When Li2Mg2US6 in C2/m is calculated with r²SCAN, the hole eff. mass (b direction) is 0.57 m_0, the hole eff. mass (13° from [101]) is 1.1 m_0 and the hole eff. mass (13° from [10−1]) is 5.8 m_0.